When HfZrTi2As2 in I4mm (at 2.5 GPa) is calculated with r2SCAN meta-GGA, the volume strain εV is -1.631 %.
When GaAl2BN4 in I-4 (at 9 GPa) is calculated with r2SCAN meta-GGA, the volume strain εV is -3.447 %.
We ran HSE06 hybrid DFT on AgCd2InS4 in I-42m (at 1.5 GPa) and found that its volume strain εV is -2.428 %.
When V2Sn in I4/mmm (at 9 GPa) is calculated with r2SCAN meta-GGA, the volume strain εV is -4.931 %.
When Sb4Se3 in R-3m (at 2 GPa) is calculated with rVV10, the volume strain εV is -4.482 %.
We ran r2SCAN+D3(BJ) on silicon phosphide (SiP) in R-3m (at 3 GPa) and found that its volume strain εV is -6.304 %.
We ran r2SCAN meta-GGA on GaAl2N3 in P3m1 (at 3 GPa) and found that its volume strain εV is -1.394 %.
When Ga2TeS in R3m (at 2 GPa) is calculated with r2SCAN+D3(BJ), the volume strain εV is -5.504 %.
We ran r2SCAN meta-GGA on CoNiGe4 in R-3m (at 5 GPa) and found that its volume strain εV is -3.451 %.
When ZnN2F2 in C2/m (at 0.5 GPa) is calculated with rVV10, the volume strain εV is -2.295 %.
We ran HSE06 hybrid DFT on LaAgCdSb2 in P3m1 (at 2 GPa) and found that its volume strain εV is -3.321 %.
We ran r2SCAN meta-GGA on AlB3As4 in R3m (at 10 GPa) and found that its volume strain εV is -7.396 %.
When Pb4SSe2Te in R3m (at 6 GPa) is calculated with HSE06 hybrid DFT, the volume strain εV is -9.297 %.
We ran r2SCAN meta-GGA on GaAl3N4 in R3m (at 4 GPa) and found that its volume strain εV is -1.834 %.
When Na3Sr3AsSb2 in P-62m (at 1.5 GPa) is calculated with r2SCAN meta-GGA, the volume strain εV is -4.071 %.
We ran r2SCAN+rVV10 on Nb3Se2Te4 in P3m1 (at 4 GPa) and found that its volume strain εV is -8.531 %.
When calcite calcium carbonate (at 4 GPa) is calculated with HSE06 hybrid DFT, the volume strain εV is -4.633 %.
When CsBe4P3 in P4/mmm (at 4 GPa) is calculated with HSE06 hybrid DFT, the volume strain εV is -6.197 %.
We ran DFT (PBEsol) on RbYS2 in R-3m (at 0.5 GPa) and found that its volume strain εV is -1.040 %.
We ran HSE06 hybrid DFT on Cd3Zn3SeTe5 in P3m1 (at 1 GPa) and found that its volume strain εV is -2.171 %.
When AgCuHgSnTe4 in I-4 (at 2 GPa) is calculated with r2SCAN meta-GGA, the volume strain εV is -3.930 %.
When TiSiC2 in R3m (at 3 GPa) is calculated with DFT (PBEsol), the volume strain εV is -1.525 %.
When PdNiSn4 in P4/mmm (at 4 GPa) is calculated with r2SCAN meta-GGA, the volume strain εV is -3.974 %.
When HfZrO4 in I-4m2 (at 5 GPa) is calculated with r2SCAN meta-GGA, the volume strain εV is -2.465 %.